First-principles data

We ran PET-OMat-S (machine-learned potential) on ordered Cd<sub>0.2</sub>Zn<sub>0.8</sub>S<sub>0.2</sub>Se<sub>0.8</sub> (space group #119) (remark: without LO-TO splitting) and found that its maximum zone-center phonon frequency (no LO-TO splitting) is 281 cm⁻¹.
We ran r2SCAN meta-GGA on Zr<sub>2</sub>TiPtSi<sub>4</sub> (space group #6) and found that its average volume per atom is 16.1 Å³ per atom.
We ran r²SCAN+rVV10+SOC on MgPbS<sub>2</sub> (space group #186) and found that its computed min. direct gap is 2.313 eV.
We ran r2SCAN meta-GGA on VRuPtAu (space group Pmmm) (+1.5% biaxial strain in the (100) plane) (remark: doubtful) and found that its average volume per atom is 15.1 Å³ per atom.
When BAl<sub>2</sub>N<sub>3</sub> (space group #9) is calculated with r2SCAN meta-GGA (remark: without LO-TO splitting), the maximum zone-center phonon frequency (no LO-TO splitting) is 864 cm⁻¹.
When MgCdZn2Te4 (space group P-4m2) is calculated with DFT (PBEsol) (remark: doubtful), the ε<sub>∞</sub> (isotropic average) is 8.034, the isotropic average of the lattice thermal conductivity tensor at 300 K is 6.038 W m⁻¹ K⁻¹, the κ<sub>ph</sub>(300 K) perpendicular to the c axis is 6.693 W m⁻¹ K⁻¹, the lattice thermal conductivity parallel to c (300 K) is 4.728 W m⁻¹ K⁻¹, the isotopically pure lattice thermal conductivity κ<sub>pure</sub> at 300 K, averaged over x, y and z is 6.187 W m⁻¹ K⁻¹ and the directionally averaged long-wavelength refractive index is 2.834.
We ran r2SCAN meta-GGA on Al<sub>5</sub>N<sub>2</sub>P<sub>3</sub> (space group #160) (ε_[11-20] = -2.4%, uniaxial) and found that its E<sub>strain</sub> is 4.644 meV per atom and its uniaxial stress (+ tensile, − compressive) is -3.913 GPa.
We ran rev-vdW-DF2 on TeS<sub>2</sub> (space group #164) (biaxial ε<sub>∥</sub> = -1.5%, (0001) plane) and found that its E<sub>strain</sub> is 3.810 meV per atom and its avg. in-plane stress (+ = tension) is -1.698 GPa.